DFT results

Calculations on rutile SnO2 [P42/mnm] (under biaxial strain of +0.75% in the (100) plane) with ωB97X yield a computed band gap of 7.72 eV. In experiments on unstrained SnO2 (P42/mnm), the band gap is 3.6 eV (bulk).